Formula & Space group & Theory & Remark & Net magnetic moment [μB per atom] \\
\hline
CuLi$_2$NdOSe$_2$ & P4/nmm & r²SCAN+rVV10 & 4f moments left out & 0.00 \\